Simulation summary

CaO4Ta2 (P-6m2) by r²SCAN (remark: with spin-orbit coupling) → decomposition energy (negative if stable) 84 meV per atom
CsNO3 (Pnma) by r2SCAN+rVV10 → decomposition energy (negative if stable) -149 meV per atom
BeAl15Hf7AsO40 (P1) by r2SCAN0 → decomposition energy (negative if stable) 122 meV per atom
Hf3Ti3C4Bi2 (P3m1) by r²SCAN (remark: with spin-orbit coupling) → decomposition energy (negative if stable) 42 meV per atom